CdPbSSe [R3m] / HSE06 / theoretical smallest direct gap: 2.013 eV
AsB2Sb [Cm], +2% strain applied along the [100] axis / HSE06 / theoretical smallest direct gap: 1.200 eV / hole eff. mass (directional harmonic avg.): 0.280 mₑ / E_strained − E_unstrained: 4.997 meV/atom / σ_uniaxial (tensile > 0): 5.085 GPa